Relaxed structures from a DFT study of Ca on Al's site next to La on Al's site in Al2O3 (R-3c)

They can include metastable forms and reference structures, such as a clean host or a free molecule. Learned potentials proposed many of the starting structures, and made any amorphous part.

A periodic cell (Al74CaLaO114, net moment 1 μB), relaxed in r2SCAN:
190
Lattice="4.7594 10.9914 -4.332 7.1392 -9.6175 -4.332 -11.8986 -1.3739 -4.332" pbc="T T T"
O -0.73 -1.481 -11.908
O 1.648 0.12 -11.931
O -0.909 1.379 -11.937
Al 0 0.006 -11.074
Al 0.012 -2.74 -10.58
Al -2.365 1.381 -10.58
Al 2.372 1.379 -10.591
O 3.107 -2.855 -9.751
O -4.018 -1.255 -9.761
O 0.734 -1.265 -9.76
O 5.481 -1.248 -9.756
O -1.458 -0.017 -9.772
O 3.306 0.006 -9.769
O 0.722 1.256 -9.765
O 5.49 1.264 -9.761
O 3.135 2.857 -9.784
O 0.929 4.104 -9.751
O -1.659 5.396 -9.758
O -1.65 -5.374 -9.732
O -3.839 -4.099 -9.725
O 0.902 -4.116 -9.733
O -1.64 -2.853 -9.743
O -4.015 1.264 -9.749
O -1.641 2.865 -9.746
O -3.83 4.118 -9.744
Al -4.771 -5.474 -8.892
Al -0.009 -5.5 -8.901
Al -2.376 -1.376 -8.91
Al 2.385 -1.369 -8.931
Al 7.135 -1.303 -8.907
Al -4.744 2.743 -8.903
Al 4.77 2.747 -8.915
Al -2.38 6.873 -8.909
Al 0.007 2.737 -8.834
Al -4.758 -8.224 -8.41
Al -2.38 -4.132 -8.414
Al 2.334 -4.116 -8.421
Al -4.752 -0.007 -8.423
Al 0.002 -0.012 -8.437
Al 4.769 -0.009 -8.444
Al 9.529 0.015 -8.416
Al -2.364 4.132 -8.422
Al 2.392 4.105 -8.436
Al -4.775 8.237 -8.408
O 1.546 2.674 -7.667
O -0.931 -9.616 -7.604
O -3.107 -8.356 -7.607
O -5.495 -6.759 -7.577
O -0.739 -6.774 -7.602
O -3.307 -5.5 -7.577
O 1.442 -5.504 -7.577
O -0.735 -4.252 -7.577
O -5.498 -4.249 -7.584
O 3.997 -4.217 -7.574
O -3.083 -2.652 -7.576
O 1.634 -2.655 -7.582
O 6.406 -2.601 -7.572
O -5.577 -1.449 -7.604
O -0.914 -1.386 -7.581
O 3.851 -1.4 -7.616
O 8.599 -1.33 -7.566
O 1.683 -0.155 -7.64
O -3.111 -0.134 -7.59
O 6.412 -0.095 -7.59
O -0.794 1.437 -7.644
O -5.445 1.506 -7.582
O 4.082 1.48 -7.611
O 8.801 1.5 -7.588
O -3.31 2.76 -7.598
O 6.229 2.753 -7.581
O -5.482 4.017 -7.569
O 4.05 4.019 -7.603
O 8.803 4.015 -7.581
O -0.715 4.087 -7.625
O -7.849 5.619 -7.567
O -3.11 5.614 -7.578
O 1.662 5.622 -7.608
O -5.673 6.866 -7.556
O -0.939 6.899 -7.596
O -3.117 8.145 -7.596
O -7.498 -0.128 -7.547
Al 2.481 1.317 -6.79
Al -2.43 1.357 -6.788
Al 0.005 5.567 -6.786
Al -2.383 9.626 -6.752
Al -7.134 -6.872 -6.73
Al -2.383 -6.877 -6.743
Al 2.356 -6.866 -6.716
Al -4.725 -2.787 -6.744
Al -0.019 -2.78 -6.737
Al 4.761 -2.741 -6.736
Al 9.54 -2.68 -6.717
Al -7.07 1.4 -6.72
Al 7.151 1.386 -6.742
Al -4.759 5.5 -6.732
Al 4.766 5.491 -6.737
Al 2.372 -9.593 -6.252
Al -0.009 -5.517 -6.257
Al -2.376 -1.385 -6.262
Al 2.358 -1.429 -6.29
Al 7.15 -1.362 -6.256
Al -9.563 2.818 -6.264
Al 4.759 2.763 -6.26
Al -2.383 6.879 -6.261
Al 2.377 6.892 -6.253
Al -4.761 -5.522 -6.246
Al 4.718 -5.488 -6.246
Al -7.082 -1.373 -6.246
Al -4.744 2.75 -6.249
Al 7.144 6.839 -6.25
La 0.093 2.679 -5.695
O 3.241 0.017 -5.553
O -8.799 -1.468 -5.472
O 1.153 0.831 -5.465
O -8.637 1.358 -5.509
O 3.068 2.705 -5.499
O 3.109 -8.126 -5.401
O 0.923 -6.876 -5.418
O 5.675 -6.86 -5.431
O -1.653 -5.619 -5.426
O 3.097 -5.605 -5.395
O 7.841 -5.584 -5.392
O 0.721 -4.066 -5.402
O -8.787 -4.022 -5.413
O -4.037 -4.027 -5.421
O 5.485 -4.016 -5.431
O -6.21 -2.752 -5.418
O -1.472 -2.778 -5.425
O 3.298 -2.766 -5.416
O 0.718 -1.614 -5.411
O -4.018 -1.503 -5.404
O 5.498 -1.497 -5.418
O -6.407 0.109 -5.354
O -1.639 0.125 -5.426
O -3.92 1.305 -5.43
O 5.706 1.378 -5.434
O -6.413 2.635 -5.415
O -2.044 2.662 -5.399
O 5.497 4.232 -5.407
O -4.087 4.264 -5.401
O 0.922 4.635 -5.404
O -1.451 5.505 -5.422
O 3.359 5.555 -5.409
O 5.512 6.76 -5.397
O 0.709 6.909 -5.444
O 3.103 8.367 -5.4
O 0.927 9.663 -5.412
Al 4.758 -8.238 -4.568
Al -2.39 -4.139 -4.579
Al 2.372 -4.137 -4.561
Al -9.517 0.002 -4.582
Al -4.774 -0.032 -4.559
Al 4.844 -0.008 -4.555
Al 2.482 4.218 -4.555
Al -0.037 -0.205 -4.51
Al -2.469 4.2 -4.543
Al 4.749 8.225 -4.547
Al 2.386 -6.876 -4.077
Al -0.007 -2.822 -4.083
Al 4.748 -2.751 -4.089
Al -4.757 -2.744 -4.1
Al -7.126 1.365 -4.082
Al -2.467 1.385 -4.093
Al 4.8 5.519 -4.085
Al 0.041 5.609 -4.078
Ca 2.425 1.343 -3.678
O -0.699 1.322 -3.378
O -3.121 -2.864 -3.257
O -0.834 -1.341 -3.261
O 4.021 -1.254 -3.259
O 1.458 3.155 -3.313
O -0.945 4.143 -3.326
O 3.848 4.127 -3.257
O 1.658 -5.41 -3.232
O -0.927 -4.141 -3.242
O 3.842 -4.128 -3.247
O 1.645 -2.928 -3.233
O -5.485 -1.267 -3.245
O 1.274 -0.31 -3.167
O -3.315 0.006 -3.242
O -5.494 1.267 -3.225
O -3.147 2.873 -3.197
O 1.683 5.52 -3.212
Al 2.381 -1.463 -2.378
Al -2.426 -1.386 -2.402
Al -0.059 2.798 -2.376
Al 0.004 -0.076 -1.876
O 0.744 1.487 -1.159
O -1.645 -0.092 -1.1
O 0.915 -1.416 -1.007

A periodic cell (Al74CaLaO114, charge -1), relaxed in r2SCAN:
190
Lattice="4.7594 10.9914 -4.332 7.1392 -9.6175 -4.332 -11.8986 -1.3739 -4.332" pbc="T T T"
O -0.731 -1.48 -11.908
O 1.645 0.118 -11.93
O -0.912 1.378 -11.935
Al 0 0.005 -11.067
Al 0.012 -2.737 -10.58
Al -2.362 1.382 -10.58
Al 2.369 1.376 -10.588
O 3.106 -2.86 -9.758
O -4.014 -1.258 -9.763
O 0.734 -1.267 -9.758
O 5.479 -1.248 -9.76
O -1.46 -0.02 -9.777
O 3.303 0.003 -9.77
O -4.009 1.267 -9.751
O 0.72 1.256 -9.764
O 5.487 1.264 -9.758
O -1.642 2.87 -9.753
O 3.132 2.858 -9.787
O 0.929 4.105 -9.755
O -1.665 5.401 -9.769
O -1.647 -5.376 -9.73
O -3.832 -4.102 -9.723
O 0.898 -4.115 -9.734
O -1.638 -2.853 -9.741
O -3.833 4.119 -9.747
Al -4.768 -5.478 -8.894
Al -0.009 -5.502 -8.901
Al -2.375 -1.373 -8.909
Al 2.388 -1.377 -8.916
Al 7.128 -1.299 -8.908
Al -4.746 2.742 -8.906
Al 4.761 2.744 -8.911
Al -2.382 6.874 -8.912
Al 0.006 2.739 -8.82
Al -4.758 -8.229 -8.414
Al -2.377 -4.132 -8.412
Al 2.332 -4.113 -8.419
Al -4.761 -0.01 -8.426
Al 0.008 -0.005 -8.423
Al 4.754 -0.006 -8.43
Al 9.527 0.016 -8.418
Al -2.364 4.133 -8.428
Al 2.387 4.097 -8.428
Al -4.776 8.24 -8.413
O -0.815 1.438 -7.661
O 1.539 2.677 -7.663
O -0.934 -9.619 -7.601
O -3.109 -8.357 -7.605
O -5.493 -6.762 -7.579
O -0.739 -6.772 -7.6
O -3.304 -5.502 -7.578
O 1.441 -5.504 -7.578
O -5.493 -4.254 -7.584
O -0.731 -4.248 -7.576
O 3.999 -4.222 -7.575
O -3.084 -2.653 -7.576
O 1.643 -2.656 -7.579
O 6.413 -2.606 -7.578
O -5.584 -1.451 -7.609
O -0.914 -1.384 -7.579
O 3.859 -1.419 -7.635
O 8.602 -1.33 -7.564
O 1.691 -0.164 -7.644
O -3.119 -0.138 -7.595
O 6.409 -0.095 -7.589
O -5.453 1.506 -7.587
O 4.065 1.489 -7.609
O 8.799 1.501 -7.59
O -3.317 2.759 -7.603
O 6.228 2.753 -7.585
O -5.484 4.019 -7.571
O 4.052 4.028 -7.609
O 8.8 4.015 -7.585
O -0.721 4.103 -7.645
O -7.848 5.623 -7.568
O -3.113 5.613 -7.582
O 1.667 5.63 -7.613
O -5.674 6.868 -7.558
O -0.939 6.898 -7.598
O -3.119 8.142 -7.596
O -7.516 -0.13 -7.55
Al -2.436 1.351 -6.789
Al 0.013 5.565 -6.788
Al -7.134 -6.872 -6.733
Al -2.385 -6.878 -6.739
Al 2.35 -6.868 -6.716
Al -4.729 -2.786 -6.747
Al -0.002 -2.773 -6.735
Al 4.765 -2.74 -6.74
Al 9.542 -2.682 -6.714
Al 2.451 1.295 -6.731
Al -7.083 1.391 -6.726
Al 7.15 1.387 -6.741
Al -4.76 5.501 -6.733
Al 4.766 5.495 -6.738
Al -2.389 9.623 -6.746
Al 2.367 -9.595 -6.253
Al -0.012 -5.515 -6.256
Al -7.09 -1.377 -6.267
Al -2.379 -1.386 -6.259
Al 2.39 -1.382 -6.258
Al 7.155 -1.368 -6.255
Al -9.56 2.81 -6.269
Al 4.752 2.757 -6.266
Al 7.145 6.843 -6.254
Al -2.382 6.877 -6.263
Al 2.374 6.891 -6.251
Al -4.762 -5.523 -6.247
Al 4.719 -5.493 -6.248
Al -4.749 2.746 -6.25
La 0.044 2.719 -5.684
O -8.8 -1.475 -5.464
O 3.305 0.02 -5.547
O 1.063 0.867 -5.514
O -8.631 1.364 -5.49
O 3.077 2.729 -5.506
O 3.105 -8.127 -5.402
O 0.92 -6.878 -5.418
O 5.675 -6.861 -5.43
O -1.653 -5.618 -5.427
O 3.095 -5.605 -5.396
O 7.843 -5.586 -5.392
O 0.722 -4.069 -5.402
O -8.79 -4.022 -5.413
O -4.037 -4.028 -5.422
O 5.49 -4.027 -5.433
O -6.212 -2.753 -5.42
O -1.471 -2.777 -5.427
O 3.307 -2.767 -5.415
O 0.726 -1.62 -5.409
O -4.024 -1.508 -5.405
O 5.525 -1.52 -5.415
O -6.417 0.102 -5.356
O -1.666 0.123 -5.425
O -3.946 1.293 -5.433
O 5.722 1.386 -5.436
O -6.417 2.634 -5.416
O -2.095 2.654 -5.396
O 5.5 4.234 -5.412
O -4.097 4.266 -5.401
O 0.954 4.658 -5.405
O -1.45 5.497 -5.426
O 3.371 5.565 -5.407
O 5.517 6.765 -5.398
O 0.705 6.927 -5.448
O 3.103 8.37 -5.403
O 0.924 9.666 -5.411
Al 4.757 -8.238 -4.569
Al -2.386 -4.138 -4.58
Al 2.373 -4.131 -4.565
Al -0.018 -0.174 -4.553
Al -9.52 -0.001 -4.587
Al -4.788 -0.038 -4.562
Al 4.83 -0.014 -4.6
Al 2.483 4.217 -4.56
Al -2.478 4.197 -4.542
Al 4.75 8.229 -4.55
Al 2.382 -6.874 -4.079
Al -0.007 -2.805 -4.085
Al -4.759 -2.745 -4.102
Al 4.753 -2.75 -4.092
Al -7.137 1.363 -4.087
Al -2.478 1.377 -4.096
Al 4.799 5.52 -4.089
Al 0.057 5.61 -4.089
Ca 2.42 1.312 -3.801
O -0.718 1.323 -3.363
O 3.843 -4.13 -3.251
O -3.121 -2.86 -3.26
O -0.835 -1.326 -3.271
O 4.025 -1.266 -3.251
O 1.48 3.138 -3.299
O -0.94 4.137 -3.333
O 3.852 4.133 -3.255
O 1.658 -5.407 -3.233
O -0.924 -4.132 -3.242
O 1.647 -2.925 -3.234
O -5.491 -1.27 -3.245
O 1.275 -0.302 -3.168
O -3.327 0.004 -3.24
O -5.504 1.265 -3.224
O -3.154 2.87 -3.191
O 1.687 5.519 -3.205
Al 2.38 -1.454 -2.382
Al -2.424 -1.382 -2.407
Al -0.049 2.791 -2.381
Al -0.004 -0.069 -1.898
O -1.648 -0.092 -1.101
O 0.736 1.486 -1.149
O 0.91 -1.412 -1.012
